First-principles data

At the r2SCAN+rVV10 level, the band of the rock of CH3 bonded to Al (the lower in wavenumber of 2 such; 2 modes per cell) at the reacting site after the step Hf-O-H* + AlMe3 → Hf-O-AlMe2* + CH4 (earlier: HfCl4 binds at O-H and loses Cl as HCl, then H2O replaces the grafted group's Cl with OH, releasing HCl (three times)) on α-cristobalite SiO2(101) surface with 4.9 single silanol groups per nm² (1.6 nm² supercell) (remark: such values missed their lab check in r2SCAN+rVV10; the product may have lower forms) shows an ω_harm (lowest mode of the band) of 603 cm^-1 and a harmonic vibrational frequency of the band's highest mode of 610 cm^-1.
At the r2SCAN+rVV10 level, the band of the C-H stretch of CH bonded to two C (5 modes per cell) at the reacting site after the step N-H* + SiPh(OMe)3 → N-SiPh(OMe)2* + MeOH on β-Si3N4(0001) with 6.0 NH2 and 6.0 NH per nm² (1.5 nm² cell) (remark: such values missed their lab check in r2SCAN+rVV10; the product may have lower forms) shows an ω_harm (lowest mode of the band) of 3135 cm^-1, a harmonic vibrational frequency of the band's highest mode of 3168 cm^-1, a harmonic frequency ω seen with the IR field perpendicular to the surface plane of 3165 cm^-1 and a harmonic wavenumber for an electric field parallel to the surface of 3160 cm^-1.
According to r2SCAN+rVV10, the band of the in-plane vibration of H bonded to three Ru (the lower in wavenumber of 2 such; 3 modes per cell) at the reacting site after the step SiH3* → SiH2* + H* (earlier: SiH4 dissociates at its bond to H) on clean Ru(0001) (1.0 nm² supercell) (remark: such values missed their lab check in r2SCAN+rVV10; other bonds also changed, which the equation doesn't show; the product may have lower forms) has an ω_harm (lowest mode of the band) of 690 cm^-1 and a harmonic vibrational frequency of the band's highest mode of 695 cm^-1.